Sr3CaPb2Ti2O12 (space group P-4); DFT-PBEsol (remark: doubtful); direction-averaged hole mass m_h (harmonic mean): 2.855 m₀
ordered SrHf0.5Zr0.5O3 (space group P4/mmm); DFT-PBE; stiffness matrix element C44: 77.87 GPa
ordered Sn0.75Ge0.25SSe (space group P3m1); PBE+D3(BJ); frequency of the lowest Γ-point optical mode (negative values denote imaginary frequencies): 65.89 cm⁻¹
Sc5N4P (space group R-3m), neutral Sc vacancy (site 2 of 3), 30-atom cell; DFT-PBE; mean outward displacement of first-shell atoms from the defect site: 0.164 Å; greatest distance moved by any host atom: 0.192 Å
ordered Cs2PbSn0.5Ge0.5I6 (space group Pm); DFT-PBE; E_f: -1.1 eV/atom
ordered HfS1.5Se0.5 (space group Cm), 2D sheet, thickness of 2 layers; DFT-HSE06; E_vac − E_VBM: 6.5 eV
PbAs2O6 (space group P-31m), (11-20) surface, 5.0 Å film; DFT-HSE06; calculated minimum vertical band gap: 4.950 eV
α-quartz BeF2(0001) surface, 8.7 Å thick film; PBE0@PBE; E_vac − E_VBM: 12.0 eV
ordered In0.75Ga0.25Se (space group Cm); PBE+D3(BJ); average interlayer spacing: 8.207 Å
Ga2InN3 (space group P3m1), N_i× center, periodic cell with 24 atoms; PBE+D3; total magnetization of the cell: 1.042 μB; max. atomic spin moment m_s: 0.194 μB
In4AlGaPAs5 (space group Cm); PW91 (remark: doubtful: it includes the strain energy of another functional's geometry); excess enthalpy over a mechanical mixture of Cm In4Ga2PAs5 and Cm In4Al2PAs5: 0.669 meV per atom
RuAsP (space group Pmn21), (100) surface, 4.4 Å film; MACE-MPA-0 (machine-learned potential); surface energy: 1.4 J/m^2
TiCrTa2O8 (space group Imm2); r2SCAN+rVV10; max. atomic spin moment m_s: 2.471 μB; excess enthalpy over a mechanical mixture of I41md CrTaO4 and I41md TiTaO4: -5.859 meV per atom
Sr2N (space group R-3m), B_N center, 14.3% B substitution; DFT-PBEsol; density of states within about 0.4 eV of the Fermi energy: 0.512 states/eV per atom
ordered KTa0.5Nb0.5O3 (space group I4mm); DFT-HSE06; calculated bandgap energy: 3.2 eV [experiment: KTa0.5Nb0.5O3 (alloy): band gap 3.6 eV]
SnSi5(010) surface (space group Imm2), 17.8 Å film with H-terminated surfaces; DFT-PBEsol; calculated minimum vertical band gap: 0.412 eV
HfZrTaSe6, I_Se center (next to 2 Ta and 1 Zr) in a sheet, 1-in-18 replacement; PW91; density of states within about 0.4 eV of the Fermi energy: 0.296 states/eV per atom
RuIr (space group P4/mmm), (110) surface, 5.7 Å film; DFT-PBEsol; work function φ: 5.3 eV
Sr2Ca2Bi2O(100) surface (space group Imm2), 12.0 Å thick film; DFT-HSE06 (remark: doubtful: the step to a band edge, which was taken from another method's bands, may not hold here); work function φ: 3.4 eV
ordered MoS1.5Te0.25Se0.25, 2D sheet; WC (remark: doubtful); CBM depth below vacuum: 4.4 eV
Sc2InAl2N5 (space group C2/m), (100) surface, 8.8 Å film; SevenNet-l3i5 (machine-learned potential); surface energy: 2.1 J/m^2
ordered GaSe0.75S0.25 (space group P3m1), Hg_Ga center (site 2 of 8), 12.5% Hg substitution; DFT-HSE06; calculated highest occupied to lowest unoccupied eigenvalue gap: 0.000 eV
TaNbAsP (space group Imm2); PET-OMAD-S (machine-learned potential); atomic volume: 16 Å³/atom
NbWO4(100) surface (space group I-4m2), 6.0 Å thick film; DFT-PBE; density of states within about 0.2 eV of the Fermi energy: 0.462 states/eV per atom
FeB-type LaSi(010) surface (space group Pnma), 4.0 Å thick film; DFT-PBEsol; E_vac − E_VBM: 2.7 eV
ordered WS0.25Se1.75 (space group P3m1), V_Se× center (site 2 of 7), periodic cell with 36 atoms; HSE06@PBE; calculated largest spacing between adjacent energy levels near the Fermi level: 1.267 eV; calculated highest occupied to lowest unoccupied eigenvalue gap: 1.267 eV
ordered Sc0.6In0.4N (space group I4/mmm); DFT-PBEsol (remark: doubtful: the gap is so narrow that the bands may be inverted); direction-averaged hole mass m_h (harmonic mean): 0.476 m₀
CaBe2Ge2(100) surface (space group P4/nmm), 7.9 Å thick film; rSCAN (remark: doubtful); density of states within about 0.2 eV of the Fermi energy: 0.233 states/eV per atom
ordered Zr0.5Ti0.5O2(001) surface (space group P2_1), 10.3 Å thick film; DFT-PBE; surface energy: 2.1 J/m^2
3R-MoS2 (space group R3m), 2D sheet, thickness of 2 layers; rSCAN (remark: doubtful); electron band mass: 0.48 m₀
GaAlAs2 (space group P3m1), (11-20) surface, 6.0 Å film; DFT-PBEsol; E_vac − E_VBM: 5.4 eV
PtPdGeSi(010) surface (space group Pmc2_1), 12.2 Å thick film; MS2 (remark: doubtful: it includes the strain energy of another functional's geometry); surface energy: 1.8 J/m^2